- Ba3Cr2S6 in R-3c, As substituting for S, 1 in 24: GGA-PBEsol (remark: not the ground state) substitution energy 2.07 eV
- MnGaSn in I4/mmm, (001) slab, 6.1-Å-thick slab: HSE06 hybrid DFT (remark: doubtful) work function 4.74 eV
- Ag2MoBr6 in R-3: OFR2 density of states within about 0.2 eV of the Fermi level 0.554 states/eV per atom, spin polarisation near the Fermi level 97.89 %, largest spin moment on one atom 1.934 μB
- orthorhombic BaSi2 in Pnma, substitutional fluorine impurity at the silicon site (site 1 of 3), 6.25% F doping: rSCAN theoretical widest gap near the Fermi level 0.399 eV, theoretical gap between filled and empty levels 0.000 eV; vs experiment: undoped BaSi2 (orthorhombic, BaSi2 type, Pnma): band gap = 1.3 eV (300 K, indirect; one of two listed values)
- Sr3Al2Ge2 in Immm, (010) slab, 9.6-Å-thick slab: HSE06 hybrid DFT (remark: doubtful: it includes the strain energy of another functional's geometry) surface energy 0.84 J/m²
- HfTi2B4 in Immm: r2SCAN+SOC density of states within about 0.4 eV of the Fermi level 0.332 states/eV per atom
- Sc2TiZn3 in P4/mmm: r2SCAN meta-GGA lattice constant a 3.253 Å, lattice constant c 9.819 Å, density 5.335 g/cm³, mean distance to the nearest neighbour 2.796 Å, shortest distance between two atoms 2.725 Å
- CeScSb in I4/mmm, (001) slab, 8.1-Å-thick slab: MACE-MPA-0 (machine-learned potential) surface energy 0.63 J/m²
- KScS2 in R-3m, (11-20) slab, 9.5-Å-thick slab: GGA-PBEsol ionization energy 4.46 eV
- Fr2TlTaO4 in Imm2: r2SCAN+D3(BJ)-ATM mean electronic relative permittivity 3.404, long-wavelength refractive index (mean over directions) 1.845
- Mg5SeTe4 in I-4m2: GGA-PBEsol hole mass (harmonic mean over directions) 0.452 m_e
- L12 TiPt3, substitutional chromium impurity at the titanium site, 1 in every 8 substituted: GGA-PBEsol (remark: doubtful) substitution energy 2.33 eV